yttrium vanadium germanide YVGe [P4/nmm] by r²SCAN => energy of formation -0.67 eV/atom
ordered Cd0.2Hg0.4Zn0.4Se [R3m] by SOGGA (remark: doubtful: it includes the strain energy of another functional's geometry) => energy of formation -0.39 eV/atom
HfIrGe [P63mc] by GGA-PBEsol => energy of formation -0.76 eV/atom
La-Pd-Ag-Sn compound LaPdAgSn2 [P4/nmm] by r²SCAN => energy of formation -0.70 eV/atom